{"formula": "W at the coincidence interface of Ru(0001) with Al-terminated α-Al2O3(0001)", "case": "area per solute 0.76 nm², supercell with 3:1 surface cells, rotation angle 30°, in-plane strains in Al2O3 of -1.6% and -1.6%", "xc": "RPBE", "remark": "the same calculation in r2SCAN missed its lab check; an idealized interface, with no sites tried inside the Al2O3; the cell's two interfaces act on each other across the thin layer", "Rice-Wang embrittlement energy per solute atom, signed negative for embrittlers and positive for cohesion enhancers, solute ending up on the Ru fracture surface [eV]": 0.03}
{"formula": "S segregated at the Σ5 (310)[001] symmetric tilt grain boundary in fcc Cu", "case": "1 solute atom per 0.81 nm²", "xc": "r2SCAN meta-GGA", "remark": "only its sign was checked against measurements", "Rice-Wang change in work of separation per solute atom, solute left in its as-cleaved position (negative if embrittling) [eV]": -1.65, "change in work of separation per unit area (solute left in its as-cleaved position) [J/m2]": -0.33}
{"formula": "Al at the Mo(110)/TiN(111) coincidence interface with Ti-terminated TiN", "case": "area per solute 0.98 nm², supercell with 14:13 surface cells, rotation angle 0.8°, in-plane strains in TiN of 0.2% and -2.7%", "xc": "GGA-PBEsol", "remark": "the same calculation in r2SCAN missed its lab check; an idealized interface, with no sites tried inside the TiN", "change in Griffith work of interfacial separation per solute atom (Rice-Wang, negative if embrittling), solute on the TiN fracture surface [eV]": 0.68}
{"formula": "interstitial C at the coincidence interface of C54 TiSi2(001) with bcc Ta(110)", "case": "1.18 nm²/solute atom, surface cells 6:15, twist θ = 10.7°, ε(Ta) = 1.6% and 0.2%, a < b < c", "xc": "GGA-PBEsol", "remark": "the same calculation in r2SCAN missed its lab check; an idealized interface, with no sites tried inside the Ta; the conductor would break within itself first", "change in Griffith work of interfacial separation per solute atom (Rice-Wang, negative if embrittling), solute on the TiSi2 fracture surface [eV]": 0.97}
{"formula": "Si at the Σ5 (210)[001] symmetric tilt grain boundary in fcc Rh", "case": "one solute atom per 0.81 nm²", "xc": "GGA-PBEsol", "remark": "only its sign in r2SCAN was checked against measurements", "Rice-Wang change in work of separation per solute atom, solute left in its as-cleaved position (negative if embrittling) [eV]": 0.34}
{"formula": "interfacial Si in the Cu(111)/Ti-TiN(111) coincidence interface (Ti-terminated TiN)", "case": "area per solute 0.66 nm², supercell with 4:3 surface cells, rotation angle 30°, in-plane strains in TiN of -2.4% and -2.4%", "xc": "r2SCAN meta-GGA", "remark": "this method missed its lab check; an idealized interface, with no sites tried inside the TiN; the conductor would break within itself first", "Rice-Wang embrittlement energy per solute atom, signed negative for embrittlers and positive for cohesion enhancers, solute ending up on the Cu fracture surface [eV]": 0.15, "change in the Griffith work of interfacial separation due to the solute (solute on the Cu fracture surface) [J/m2]": 0.04}
{"formula": "H-decorated Mo(110)–bcc Ta(110) coincidence interface", "case": "0.63 nm² of interface per solute atom, supercell with 9:8 surface cells, rotation angle 19.5°, in-plane strains in Ta of 1.1% and 1.1%", "xc": "r2SCAN meta-GGA", "remark": "this method missed its lab check; an idealized interface, with no sites tried inside the Ta; an atom of the conductor has entered the other material", "Rice-Wang embrittlement energy per solute atom, signed negative for embrittlers and positive for cohesion enhancers, solute ending up on the Mo fracture surface [eV]": -0.64, "change in the Griffith work of interfacial separation due to the solute (solute on the Mo fracture surface) [J/m2]": -0.16}
{"formula": "interstitial O at the coincidence interface of Al3Sc(111) with Si-terminated 3C-SiC(111)", "case": "one solute atom per 1.16 nm², matched at 4:13 surface cells, rotated by 13.9°, SiC strained by 4.1% and 4.1%", "xc": "RPBE", "remark": "the same calculation in r2SCAN missed its lab check; an idealized interface, with no sites tried inside the SiC; the conductor would break within itself first; includes a transfer of charge that parted faces wouldn't have", "change in Griffith work of interfacial separation per solute atom (Rice-Wang, negative if embrittling), solute on the SiC fracture surface [eV]": 0.57}
{"formula": "B substituting for Si at the coincidence interface of B20 CoSi(001) with Ta-terminated WC-type TaN(0001)", "case": "area per solute 1.54 nm², supercell with 8:21 surface cells, rotation angle 0°, in-plane strains in TaN of -0.5% and -1.5%", "xc": "RPBE", "remark": "the same calculation in r2SCAN missed its lab check; an idealized interface, with no sites tried inside the TaN; the interface was relaxed in a higher electronic state; the host has moments that may be an artifact; the conductor would break within itself first", "change in Griffith work of interfacial separation per solute atom (Rice-Wang, negative if embrittling), solute on the CoSi fracture surface [eV]": 1.06}
{"formula": "interstitial C at the Σ3 (111)[1-10] symmetric tilt grain boundary in RhAl with the CsCl structure", "case": "1 solute atom per 0.61 nm²", "xc": "r2SCAN meta-GGA", "remark": "not checked against measurements; the fracture surfaces are metastable", "change in Griffith work of interfacial separation per solute atom (Rice-Wang, negative if embrittling), solute at the energetically preferred site on either fracture surface [eV]": -1.20, "change in the Griffith work of interfacial separation due to the solute (most stable site on either fracture surface) [J/m2]": -0.31, "energy to transfer the solute from an interstitial site in bulk RhAl to its most stable site on either fracture surface [eV]": -3.36}
{"formula": "Mn at the Ru(0001)/TiN(111) coincidence interface with Ti-terminated TiN", "case": "area per solute 1.01 nm², supercell with 16:13 surface cells, rotation angle 13.9°, in-plane strains in TiN of 0.3% and 0.3%", "xc": "RPBE", "remark": "the same calculation in r2SCAN missed its lab check; an idealized interface, with no sites tried inside the TiN; the conductor would break within itself first", "change in Griffith work of interfacial separation per solute atom (Rice-Wang, negative if embrittling), solute on the TiN fracture surface [eV]": 0.65}
{"formula": "Cl substituting for Ti at the coincidence interface of C54 TiSi2(001) with Ti-terminated TiN(111)", "case": "1 solute atom/1.38 nm², supercell matching 7:19 surface cells, rotation θ = 4.2°, ε(TiN) = -3.1%, -3.6%, with a < b < c", "xc": "RPBE", "remark": "the same calculation in r2SCAN missed its lab check; an idealized interface, with no sites tried inside the TiN; the host has moments that may be an artifact; the interface was relaxed in a higher electronic state; the conductor would break within itself first", "change in Griffith work of interfacial separation per solute atom (Rice-Wang, negative if embrittling), solute on the TiSi2 fracture surface [eV]": -3.12}
{"formula": "interfacial Si in the Al(111)/Ti-TiN(111) coincidence interface (Ti-terminated TiN)", "case": "area per solute 0.90 nm², supercell with 13:12 surface cells, rotation angle 16.1°, in-plane strains in TiN of -1.7% and -1.7%", "xc": "RPBE", "remark": "the same calculation in r2SCAN missed its lab check; an idealized interface, with no sites tried inside the TiN; the fracture surfaces are metastable; the conductor would break within itself first", "change in Griffith work of interfacial separation per solute atom (Rice-Wang, negative if embrittling), solute on the TiN fracture surface [eV]": -0.39}
{"formula": "Cl substituting for W at the (103)[010] symmetric tilt grain boundary in C11b WSi2", "case": "one solute atom per 1.00 nm²", "xc": "r2SCAN meta-GGA", "remark": "not checked against measurements; a lower, rearranged form isn't counted", "Rice-Wang change in work of separation per solute atom, solute left in its as-cleaved position (negative if embrittling) [eV]": -6.04, "change in work of separation per unit area (solute left in its as-cleaved position) [J/m2]": -0.97, "free surface segregation energy E_seg (bulk WSi2 substitutional reference, solute not moved from its as-cleaved site, exothermic negative) [eV]": -7.36}
{"formula": "Cl substituting for Si at the coincidence interface of tetragonal MoSi2(110) with Ti(0001)", "case": "one solute atom per 0.71 nm², matched at 4:9 surface cells, rotated by 0.1°, Ti strained by 2.8% and 2.5%", "xc": "GGA-PBEsol", "remark": "the same calculation in r2SCAN missed its lab check; an idealized interface, with no sites tried inside the Ti; a lower structure may exist; a lower, rearranged form isn't counted; the conductor would break within itself first", "Rice-Wang embrittlement energy per solute atom, signed negative for embrittlers and positive for cohesion enhancers, solute ending up on the Ti fracture surface [eV]": -3.82}
{"formula": "S substituting for Al at the coincidence interface of Al3Sc(111) with two sheets of graphene", "case": "one solute in every 0.87 nm², 3:16 surface cells coincident, 30° twist, graphene lattice strained by 1.8% and 1.8%", "xc": "RPBE+D4", "remark": "the same calculation in r2SCAN missed its lab check; an idealized interface, with no sites tried inside the graphene", "change in Griffith work of interfacial separation per solute atom (Rice-Wang, negative if embrittling), solute on the Al3Sc fracture surface [eV]": 0.03}
{"formula": "O at the coincidence-site-lattice interface Rh(111)/bcc Ta(110)", "case": "0.75 nm² of interface per solute atom, supercell with 6:5 surface cells, rotation angle 19.5°, in-plane strains in Ta of -0.4% and -2.4%", "xc": "r2SCAN meta-GGA", "remark": "this method missed its lab check; an idealized interface, with no sites tried inside the Ta; the host has moments that may be an artifact; the conductor would break within itself first", "Rice-Wang embrittlement energy per solute atom, signed negative for embrittlers and positive for cohesion enhancers, solute ending up on the Ta fracture surface [eV]": -1.57, "change in the Griffith work of interfacial separation due to the solute (solute on the Ta fracture surface) [J/m2]": -0.34}
{"formula": "interfacial S in the Cu(111)/SiO2(0001) coincidence interface (crystalline SiO2, α-quartz structure, O-terminated)", "case": "area per solute 0.66 nm², supercell with 4:1 surface cells, rotation angle 0°, in-plane strains in SiO2 of 2.8% and 2.8%", "xc": "r2SCAN meta-GGA", "remark": "this method missed its lab check; an idealized interface, with no sites tried inside the SiO2; the conductor would break within itself first; the bare oxygen-rich face may have a lower form", "Rice-Wang embrittlement energy per solute atom, signed negative for embrittlers and positive for cohesion enhancers, solute ending up on the Cu fracture surface [eV]": -1.59, "change in the Griffith work of interfacial separation due to the solute (solute on the Cu fracture surface) [J/m2]": -0.38}
{"formula": "Cl on the Si site at the coincidence interface between B20 CoSi(001) and N-terminated TiN(111)", "case": "area per solute 1.15 nm², supercell with 6:15 surface cells, rotation angle 0°, in-plane strains in TiN of 1.5% and -2.4%", "xc": "r2SCAN meta-GGA", "remark": "this method missed its lab check; an idealized interface, with no sites tried inside the TiN; the host has moments that may be an artifact; the interface was relaxed in a higher electronic state", "change in Griffith work of interfacial separation per solute atom (Rice-Wang, negative if embrittling), solute on the CoSi fracture surface [eV]": -2.83, "shift in the work of separation per unit interface area due to segregation, for cleavage leaving the solute on CoSi [J/m2]": -0.39}
{"formula": "Mg at the (10-11)[1-210] symmetric tilt grain boundary in hcp Ru", "case": "one solute atom per 0.66 nm²", "xc": "GGA-PBEsol", "remark": "only its sign in r2SCAN was checked against measurements", "Rice-Wang change in work of separation per solute atom, solute left in its as-cleaved position (negative if embrittling) [eV]": -1.33}
{"formula": "O at the Σ5 (210)/[001] symmetric tilt GB in body-centred cubic Mo", "case": "1 solute atom per 0.89 nm²", "xc": "r2SCAN meta-GGA", "remark": "only its sign was checked against measurements", "Rice-Wang change in work of separation per solute atom, solute left in its as-cleaved position (negative if embrittling) [eV]": -1.52, "change in work of separation per unit area (solute left in its as-cleaved position) [J/m2]": -0.27}
{"formula": "interstitial F at the coherent interface of C54 TiSi2(001) with O-terminated α-quartz SiO2(0001)", "case": "1 solute atom/0.59 nm², supercell matching 1:1 surface cells, rotation θ = 0.1°, ε(SiO2) = -2.9%, -3.4%, with a < b < c", "xc": "GGA-PBEsol", "remark": "the same calculation in r2SCAN missed its lab check; an idealized interface, with no sites tried inside the SiO2; the conductor would break within itself first; the fracture surfaces are metastable; the bare oxygen-rich face may have a lower form", "change in Griffith work of interfacial separation per solute atom (Rice-Wang, negative if embrittling), solute on the TiSi2 fracture surface [eV]": -1.24}
{"formula": "boron incorporated interstitially at the coincidence phase boundary between (111)-oriented Al3Sc and (0001)-oriented titanium", "case": "0.87 nm² of interface per solute atom, supercell with 1:4 surface cells, rotation angle 0°, in-plane strains in Ti of -1.6% and -1.6%", "xc": "GGA-PBEsol", "remark": "the same calculation in r2SCAN missed its lab check; an idealized interface, with no sites tried inside the Ti; a lower, rearranged form isn't counted; the conductor would break within itself first", "change in Griffith work of interfacial separation per solute atom (Rice-Wang, negative if embrittling), solute on the Al3Sc fracture surface [eV]": 0.37}
{"formula": "P at the coincidence interface of Rh(111) with N-terminated wurtzite AlN(000-1)", "case": "one solute atom per 0.75 nm², matched at 4:3 surface cells, rotated by 30°, AlN strained by -0.1% and -0.1%", "xc": "GGA-PBEsol", "remark": "the same calculation in r2SCAN missed its lab check; an idealized interface, with no sites tried inside the AlN; includes a transfer of charge that parted faces wouldn't have", "change in Griffith work of interfacial separation per solute atom (Rice-Wang, negative if embrittling), solute on the AlN fracture surface [eV]": -2.11}